Computed values

Within r²SCAN, NiUS3 (space group Pnma, #62) is found to have an enthalpy of formation of -1.26 eV/atom.
Within PBE, Na3Gd3Mg2S8 (space group C2) is found to have an enthalpy of formation of -1.71 eV/atom.
Li2Mn3Zn2As4 (space group I-42m) was studied in r2SCAN+rVV10, where its enthalpy of formation equals -0.49 eV/atom.
Bi2CoFeO6 (space group P4mm, #99) was studied in r²SCAN, where its enthalpy of formation equals -1.36 eV/atom.
NaLi2AlH6 (space group P21/c, #14) was studied in r²SCAN, where its enthalpy of formation equals -0.30 eV/atom.
CsNa4Cl5 (space group Pmmn, #59) was studied in r2SCAN+rVV10, where its enthalpy of formation equals -2.13 eV/atom.
Within r2SCAN+rVV10, ZrIBr (space group Pnma) is found to have an enthalpy of formation of -1.25 eV/atom.
BiGaO3 (space group Cm) was studied in r²SCAN, where its enthalpy of formation equals -1.67 eV/atom.
CsCuMnS2 (space group I-4m2, #119) was studied in PBE, where its enthalpy of formation equals -0.78 eV/atom.
Within r2SCAN+rVV10, SrHgCl4 (space group I41/a, #88) is found to have an enthalpy of formation of -1.87 eV/atom.
Sb2OS2 (space group Pnma, #62) was studied in r2SCAN+D4, where its enthalpy of formation equals -0.63 eV/atom.
Within PBE0, beta-HfB2O5 is found to have an enthalpy of formation of -2.94 eV/atom.
Within r2SCAN+U, LiVSiO4 (space group Cmcm, #63) is found to have an enthalpy of formation of -2.77 eV/atom.
MgPtSi (space group Imm2) was studied in r²SCAN, where its enthalpy of formation equals -0.71 eV/atom.
Li2MnSe2 (space group Fdd2, #43) was studied in r2SCAN+rVV10, where its enthalpy of formation equals -1.19 eV/atom.
Within r²SCAN, Rb4OCl2 (space group I4/mmm) is found to have an enthalpy of formation of -1.70 eV/atom.
Within r²SCAN, HfWB4 (space group Immm) is found to have an enthalpy of formation of -0.59 eV/atom.
Within r²SCAN, Ti3SbH3 (space group Pm-3n, #223) is found to have an enthalpy of formation of -0.55 eV/atom.
Within r²SCAN, LiBaMn3N3 (space group P4/nmm, #129) is found to have an enthalpy of formation of -0.62 eV/atom.
S (space group P3121) was studied in PBE, where its enthalpy of formation equals 0.04 eV/atom. As measured, S (monoclinic, P21/c) has a formation enthalpy of 0.297 kJ/mol (298 K, relative to rhombic sulfur).
K2Cu2TiSe4 (space group Cm, #8) was studied in PBE, where its enthalpy of formation equals -0.94 eV/atom.
Within r²SCAN, NaLaMg2Pb2 (space group P4/nmm, #129) is found to have an enthalpy of formation of -0.46 eV/atom.
Within r2SCAN+U, CrZrF6 (space group P-1, #2) is found to have an enthalpy of formation of -3.52 eV/atom.
Cs3RbAl4Cl16 (space group Pmn21) was studied in r²SCAN, where its enthalpy of formation equals -2.08 eV/atom.
Zr2CCl2 (space group P-3m1, #164) was studied in r2SCAN+rVV10, where its enthalpy of formation equals -1.79 eV/atom.
K3ZnP2H (space group Cm, #8) was studied in r²SCAN, where its enthalpy of formation equals -0.42 eV/atom.
Within r2SCAN+U, CdFeF4 (space group I41, #80) is found to have an enthalpy of formation of -2.49 eV/atom.
Within r2SCAN+rVV10, BiMnO2Cl (space group Cm, #8) is found to have an enthalpy of formation of -1.38 eV/atom.
ThTiAsH (space group P4/nmm) was studied in r²SCAN, where its enthalpy of formation equals -0.95 eV/atom.
K2PtAs2 (space group Cmcm) (no spin) was studied in r²SCAN, where its enthalpy of formation equals -0.62 eV/atom.
TaReRu2 (space group Fm-3m, #225) was studied in r²SCAN, where its enthalpy of formation equals 0.13 eV/atom.
TlCrS2 (space group P-3m1, #164) was studied in r2SCAN+rVV10, where its enthalpy of formation equals -0.85 eV/atom.